Simulation summary

With r²SCAN ΔSCF on r²SCAN+rVV10 geometries, we obtain for a C atom (in C10H24MoN3; bonded to N and 3 C; one of 2 alike) of the adsorbed product of the step Si-H* + Mo(NtBu)2(NMe2)2 → Si-Mo(NtBu)2(NMe2)* + HNMe2 on H-terminated Si(100)-(2×1) (one H per dimer atom) (coverage 0.85 × 10¹⁴ cm⁻²) (remark: not checked against measurements; the product may have lower forms) a core-level C 1s binding-energy shift (relative to C bonded to N and 3 C in gaseous Mo(NtBu)2(NMe2)2) of -0.27 eV, an initial-state part of the C 1s shift (relative to C bonded to N and 3 C in gaseous Mo(NtBu)2(NMe2)2) of 0.81 eV and a final-state (screening) part of the C 1s shift (relative to C bonded to N and 3 C in gaseous Mo(NtBu)2(NMe2)2) of -1.08 eV.
With r²SCAN+rVV10, we obtain for tetragonal (P42/nmc) HfO2 with La on 12.5% of the cation sites and Ta on 12.5% of the cation sites (stress-free, one quasi-random Hf24La4Ta4O64 cell) (remark: not checked against measurements; the tetragonal cell is distorted, and is tetragonal only on average) a theoretical E<sub>gap</sub> (counting any defect levels) of 4.17 eV.
Calculations on a full inhibitor layer of benzenethiol (bound by PhSH + OH* → C6H5S* + H2O) on amorphous HfO<sub>2</sub> with 6.7×10¹⁴ OH/cm² (1.19 nm² periodic slab, molecular surface concentration 4.2 nm⁻²) with r²SCAN+rVV10 (remark: one patch of a glass that a learned potential made; the full layer is unfavourable at 200 °C and 100 Pa) yield a mean interatomic distance of the S-Hf bonds to the surface of 2.68 Å, a mean Bader charge of the largest adsorbed fragment of a molecule of -0.61 e and a dipole moment change per cell with respect to the uninhibited surface (positive end outward = positive) of -0.32 e Å.
With rev-vdW-DF2, we obtain for the bond scission of adsorbed BH<sub>2</sub>Cl that gives BHCl* and H* on rhodium (211) a breaking B-H bond distance at the TS of 1.83 Å, a modulus of the imaginary harmonic frequency of the transition structure on a rigid slab of 319 cm^-1 and a net adsorbate charge at the transition state from Bader analysis of -0.04 e.
Calculations on the reaction O-H* + BCl3 → O-BCl2* + HCl on a-Si<sub>2</sub>N<sub>2</sub>O surface with 1.7 NH<sub>2</sub> nm⁻², 3.4 OH nm⁻² and 3.4 NH nm⁻² (surface cell area 1.18 nm², p = 10 Pa) with transition-state theory on r²SCAN+rVV10 (remark: this method missed its lab check on sticking probabilities; a lower path may exist; a proton moves first, over the path's highest saddle; includes a surface proton's move; its edge-sharing tetrahedra may be unusually reactive; one patch of a glass that a learned potential made; the adsorbed by-product has given its proton to another atom; the slab has a lower form) yield a log10 of the net rate per site in s⁻¹ at 150 °C, ignoring competing reactions of 4.4, a log10 of the net rate per site in s⁻¹ at 250 °C, ignoring competing reactions of 4.3, a log10 of the net rate per site in s⁻¹ at 350 °C, ignoring competing reactions of 4.3 and a log10 of the net rate per site in s⁻¹ at 450 °C, ignoring competing reactions of 4.2.
With RPBE on r²SCAN+rVV10 geometries, we obtain for an MFM capacitor of tetragonal (P4mm) PbTiO<sub>3</sub> (001) with its Ru-terminated RuAl(001) top and bottom electrodes shorted (17-cation-layer film, TiO<sub>2</sub> termination, CsCl-structured RuAl strained to the film lattice, abrupt monodomain model) (remark: not checked against measurements; the electrode is strained by up to 8.0%; carriers spilled into the film in r2SCAN+rVV10, so barriers and fields reflect a pinned band edge, not the interface) an out-of-plane internal field E<sub>int</sub> in the film (positive if parallel to the polarization) of -2.5 MV/cm.
Calculations on the gas-phase dissociative electron attachment e⁻ + InCl3(NCMe) → InCl3⁻ + MeCN (NCMe: acetonitrile) with r²SCAN-D4//ωB97X-D3(BJ) (remark: not checked against measurements) yield a 0 K thermochemical threshold energy of -1.59 eV.
Calculations on the reaction Si-O + H2O → Si-OH + H-O of one molecule with one Si-O bond in normal-density amorphous SiO<sub>2</sub> generated by bond switching (one bond chosen for product stability, 1.64 Å long, coordination 4 O at the attacked Si and 2 Si at the leaving O, angle at that O 143°) with r²SCAN on r²SCAN+rVV10 geometries (remark: not checked against measurements; the glass is a bond-switching model) yield an encounter complex energy relative to the infinitely separated molecule and glass of -0.14 eV.